Computed values

r²SCAN gives Cr1 Mn1 O7 Sr3 (space group Aea2) a maximum spin magnetic moment on a single atom of 2.770 Bohr magnetons.
r²SCAN gives F2 K2 Mn2 O3 (space group C2/m) a maximum spin magnetic moment on a single atom of 3.770 Bohr magnetons.
PBE+U predicts that AgPtCrF6 (space group P31c) has a maximum spin magnetic moment on a single atom of 2.960 Bohr magnetons.
rev-vdW-DF2 gives Fe1 Nb1 O6 Sn2 (space group Pmm2) (+1.6% uniaxial strain along [010]) a maximum spin magnetic moment on a single atom of 3.883 Bohr magnetons, a strain energy of 1.132 meV atom⁻¹ and an axial stress under uniaxial loading (tensile positive) of 1.676 GPa.